Crystal & Space group & Functional & Remark & Enthalpy of mixing ΔH$_{mix}$ from the P2/c end members MgMoO$_{4}$ and CaMoO$_{4}$ [meV atom⁻¹] \\
\hline
monoclinic Ca$_{3}$MgMo$_{4}$O$_{16}$ & C2, #5 & PBEsol & - & 23.87 \\
monoclinic CaMg$_{3}$Mo$_{4}$O$_{16}$ & C2, #5 & MS2 & doubtful: it includes the strain energy of another functional's geometry & 27.42 \\
monoclinic CaMgMo$_{2}$O$_{8}$ & P2, #3 & TM & doubtful: it includes the strain energy of another functional's geometry & 44.48 \\